DFT results

BEEF-vdW run on ordered W₀.₆₂₅Mo₀.₃₇₅ (Pmm2, #25), neutral interstitial O (Oᵢ), supercell size: 32 atoms, chemical potential limit: W-rich (remark: doubtful: it includes the strain energy of another functional's geometry) finished: defect formation energy = 0.58 eV
LDA run on Al₃Ga₂In₃As₈ (Cm, #8), neutral Ga-on-In antisite (Ga(In)) (site 3 of 3), pure-element reservoirs, 48-atom supercell (remark: doubtful: it includes the strain energy of another functional's geometry) finished: defect formation energy = -0.25 eV
rev-vdW-DF2 run on Al₆As₅Sb (P3m1, #156), neutral As-on-Al antisite (As(Al)) (site 4 of 6), pure-element reservoirs, 48-atom supercell (remark: doubtful: it includes the strain energy of another functional's geometry) finished: defect formation energy = 2.27 eV
r2SCAN+SOC run on Ti4NbMo3C4 (R3m), neutral Nb-on-Mo antisite, 24-atom cell, from the pure elements (remark: doubtful: it includes the strain energy of another functional's geometry) finished: defect formation energy = -0.60 eV
HSE06 run on La₂Pd₆BSn (C2/m, #12), neutral La self-interstitial (Laᵢ), pure-element reservoirs, 30-atom supercell (remark: doubtful: it includes the strain energy of another functional's geometry) finished: defect formation energy = -0.04 eV
LDA run on Sn₃Pb₄S₄Se₃ (Cm, #8), neutral Se vacancy (V(Se)) (site 2 of 3), pure-element reservoirs, 42-atom supercell (remark: doubtful: it includes the strain energy of another functional's geometry) finished: defect formation energy = 2.51 eV
LAK run on BiMgRbCl₆ (P312, #149), neutral Cl self-interstitial (Clᵢ), pure-element reservoirs, 27-atom supercell (remark: doubtful: it includes the strain energy of another functional's geometry) finished: defect formation energy = 0.97 eV
HSE06 run on Al₅InP₆ (C222, #21), neutral P self-interstitial (Pᵢ), pure-element reservoirs, 24-atom supercell (remark: doubtful: it includes the strain energy of another functional's geometry) finished: defect formation energy = 3.64 eV
HSE06 run on NaLaTi2O6 (R3), neutral Ti-on-Na antisite, 40-atom cell, from the pure elements (remark: doubtful: it includes the strain energy of another functional's geometry) finished: defect formation energy = 0.80 eV
r2SCAN run on ZnPt₇Si₂ (I4/mmm, #139), neutral Si self-interstitial (Siᵢ), pure-element reservoirs, 30-atom supercell finished: defect formation energy = 0.74 eV
r2SCAN+rVV10 run on CdI2, neutral Cd vacancy in a sheet, 36-atom cell, I-rich finished: defect formation energy = 1.25 eV
LDA run on AlAg₅ (Pmmn, #59), neutral Ag vacancy (V(Ag)) (site 1 of 3), supercell size: 24 atoms, chemical potential limit: Al-rich (remark: doubtful: it includes the strain energy of another functional's geometry) finished: defect formation energy = 1.12 eV
HSE06 run on Al₂Nb₂Ti₃C₃ (R3̄m, #166), neutral interstitial N (Nᵢ), pure-element reservoirs, 40-atom supercell (remark: doubtful: it includes the strain energy of another functional's geometry) finished: defect formation energy = -0.09 eV
HSE06 run on BaPdBiSb (P21/m), neutral Ba vacancy, 32-atom cell, from the pure elements (remark: doubtful: it includes the strain energy of another functional's geometry) finished: defect formation energy = 3.58 eV
PBEsol run on ZnNaSO₄F (C2/c, #15), neutral S vacancy (V(S)), pure-element reservoirs, 32-atom supercell finished: defect formation energy = 14.11 eV
MACE-MPA-0 (machine-learned potential) run on Co₈WNbTa₂ (P3m1, #156), neutral Co vacancy (V(Co)) (site 4 of 4), pure-element reservoirs, 36-atom supercell finished: defect formation energy = 1.90 eV